| Formula | Symmetry | Method | Formation energy [eV/atom] |
|---|---|---|---|
| orthorhombic Au1 S5 Sr2 U1 | Cmc21 | DFT-r2SCAN | -1.70 |